First-principles data

## MgO(100) at zero adsorbate coverage, ligand transfer O* + PF5 → O-PF4* + F*, which hands F to a top Mg atom (originally bonded to 5 O), 1.41 nm² supercell
ωB97M-V//r²SCAN+rVV10 results
remark: not checked against measurements; a higher saddle may lie on the way; a lower path may exist; the saddle covers only part of the step; the saddle may be that of another motion
activation barrier (from the adsorbed state): 2.52 eV
transition-state energy (relative to the separated reactants): -0.33 eV

## bare Co(0001), reaction SiH2Cl* → SiH2* + Cl* (further dissociation; following SiH2Cl2 → SiH2Cl* + Cl*; the grafted Si is bonded to three Co of the surface), 0.84 nm² cell
RPBE//r²SCAN+rVV10 results
remark: not checked against measurements
activation barrier: 0.35 eV
reverse barrier: 0.27 eV

## adsorbate-free Ta(110), reaction NMe2* → MeN=CH2* + H* (ligand's decomposition on a metal; following HNMe2 → NMe2* + H), 1.23 nm² supercell
rev-vdW-DF2//r²SCAN+rVV10 results
remark: its electronic state is in doubt; the saddle may be that of another motion; the starting surface has a lower form
activation barrier (largest rise from a minimum to a saddle): 0.08 eV

## 3C-SiC(001)-2x1, H-covered except at the site, reaction H(g) + CH3* → CH4(g) (abstraction by a radical) at a surface Si atom, adjacent Si-H group, surface supercell of 1.52 nm²
rev-vdW-DF2//r²SCAN+rVV10 results
remark: r2SCAN+rVV10 missed its lab check on barriers; a higher saddle may lie on the way; the surface has already gained unpaired spins
activation barrier (from the adsorbed state): 1.27 eV

## bare surface of noncrystalline Al2O3, etch step CHF3(g) → CF2 (near the surface, with no covalent bond to it) + F (on 1 Al) + H (on 1 O) (CHF3 breaking its C-F bond), cell area 1.11 nm²
r²SCAN+rVV10 results
remark: not checked against measurements; one patch of a glass that a learned potential made; other bonds change too
activation barrier (from the adsorbed state): 0.57 eV
transition-state energy (relative to the separated reactants): -0.08 eV
reverse barrier: 0.24 eV

## Si0.5Ge0.5(100)(2×1) with one F per dimer atom, etch step (*Ge)GeF3 → *GeF + GeF2(g) (GeF2 leaving; once the site has reacted with 2 F2), 1.22 nm² supercell
HSE06-D3(BJ)//r²SCAN+rVV10 results
remark: r2SCAN+rVV10 missed its lab check on barriers; one random arrangement of the alloy; other bonds change too
activation barrier: 1.31 eV
reverse barrier (from an intermediate): 0.87 eV
overall barrier (largest rise from any state to a later one, desorption included): 1.49 eV

## Ge(100)-2×1 with both atoms of every dimer capped by a single H, reaction Ge-H* + SiH2Cl2 → Ge-Cl* + SiH3Cl (ligand's swap with surface hydrogen), 1.28 nm² supercell
HSE06-D3(BJ)//r²SCAN+rVV10 results
remark: not checked against measurements
activation barrier (from the adsorbed state): 1.33 eV
transition-state energy (relative to the separated reactants): 0.90 eV
reverse barrier (from the adsorbed products): 1.17 eV
overall barrier (largest rise from any state to a later one, desorption included): 1.33 eV

## clean GaSb(110) surface, reaction Si2H6(g) → SiH3* + SiH3* (dissociative adsorption; SiH3 goes to the Sb atom and SiH3 to the Ga atom) at two bonded surface atoms (bare Ga and bare Sb), 1.58 nm² supercell
r²SCAN+rVV10 results
remark: this method missed its lab check on barriers
activation barrier (from the adsorbed state): 1.56 eV
transition-state energy (relative to the separated reactants): 1.00 eV
reverse barrier: 1.85 eV
overall barrier (largest rise from any state to a later one): 1.56 eV

## hydroxylated m-HfO2(001) with 7.6 bridging OH per nm², reaction O-H* + (O)2GaMe* → (O)3Ga* + CH4 (later ligand exchange; following O-H* + GaMe3 → O-GaMe2* + CH4 and then O-H* + O-GaMe2* → (O)2GaMe* + CH4; the grafted Ga is bonded to three O of the surface), cell area 1.06 nm²
r²SCAN+rVV10 results
remark: this method missed its lab check on barriers; a higher saddle may lie on the way; may be largely strain
activation barrier: 2.38 eV
reverse barrier (from the adsorbed products): 0.86 eV

## amorphous AlF3, ligand transfer F* + Sn(acac)2 → acac* + SnF(acac), which hands acac to a top Al atom (originally bonded to 5 F), 1.39 nm² supercell
r²SCAN+rVV10 results
remark: this method missed its lab check on barriers; a higher saddle may lie on the way; a lower path may exist; one site of one small amorphous model; the barrier may be largely the molecule's release from another site; the saddle may be that of another motion
activation barrier (from the adsorbed state): 2.28 eV
transition-state energy (relative to the separated reactants): -0.08 eV
reverse barrier (from the adsorbed products): 1.28 eV

## bare In0.5Ga0.5As(110), etch step HF(g) → F (on 1 Ga) + H (on 1 As) (HF splitting its H-F bond, starting over Ga and As), 1.46 nm² cell
rev-vdW-DF2//r²SCAN+rVV10 results
remark: not checked against measurements; the alloy is an ordered stand-in
activation barrier (from the adsorbed state): 0.24 eV
transition-state energy (relative to the separated reactants): -0.25 eV
reverse barrier: 0.36 eV

## hydroxylated (111) surface of bixbyite-type In2O3, bearing 3.4 bridging OH groups per square nanometre, reaction O-H* + GaCl3 → O-GaCl2* + HCl (first ligand exchange), 1.78 nm² supercell
rev-vdW-DF2//r²SCAN+rVV10 results
remark: r2SCAN+rVV10 missed its lab check on barriers; other bonds change too; the saddle covers only part of the step
activation barrier (from the adsorbed state): 1.38 eV
transition-state energy (relative to the separated reactants): -0.91 eV
reverse barrier (from an intermediate): 1.36 eV
overall barrier (largest rise from any state to a later one, desorption included): 1.39 eV

## α-cristobalite SiO2(101) with a single-silanol density of 4.9 nm⁻², reaction O-H* + Ti(OtBu)4 → O-Ti(OtBu)3* + tBuOH (first ligand exchange), cell area 1.63 nm²
RPBE//r²SCAN+rVV10 results
remark: r2SCAN+rVV10 missed its lab check on barriers
activation barrier (from the adsorbed state): 0.97 eV
transition-state energy (relative to the separated reactants): 1.40 eV
reverse barrier (from the adsorbed products): -0.05 eV
overall barrier (largest rise from any state to a later one, desorption included): 1.45 eV

## amorphous HfF4, ligand transfer F* + Al(C2H5)3 → C2H5* + AlF(C2H5)2, which hands C2H5 to a top Hf atom (originally bonded to 6 F), 1.39 nm² supercell
r²SCAN+rVV10 results
remark: this method missed its lab check on barriers; a higher saddle may lie on the way; a lower path may exist; one site of one small amorphous model
activation barrier (from the adsorbed state): 0.39 eV
transition-state energy (relative to the separated reactants): -1.13 eV
reverse barrier (from the adsorbed products): 0.76 eV

## otherwise clean (001) surface of InAs in the β2(2×4) structure, reaction AsH2C(CH3)3(g) + Cl* → AsHC(CH3)3* + HCl(g) (exchange with a surface group; the molecule's H atom bonds to the surface group's Cl atom, and the rest of the molecule stays on the surface) at a surface In atom at the trench's edge, adjacent As-H group, surface supercell of 2.96 nm²
HSE06-D3(BJ)//r²SCAN+rVV10 results
remark: not checked against measurements; a lower path may exist; the saddle may be that of another motion
activation barrier (from the adsorbed state): 1.37 eV
transition-state energy (relative to the separated reactants): 0.06 eV
reverse barrier (from the adsorbed products): 0.01 eV
overall barrier (largest rise from any state to a later one, desorption included): 1.99 eV

## otherwise passivated Si(001)-(2×1):H surface, reaction GeH3SiH3(g) → GeH3* + SiH3* (dissociative adsorption) at the two atoms of one dimer (bare Si and bare Si), cell area 2.36 nm²
RPBE//r²SCAN+rVV10 results
remark: r2SCAN+rVV10 missed its lab check on barriers; a lower path may exist
activation barrier (from the adsorbed state): 0.73 eV
transition-state energy (relative to the separated reactants): 0.94 eV
reverse barrier: 2.82 eV
overall barrier (largest rise from any state to a later one): 0.94 eV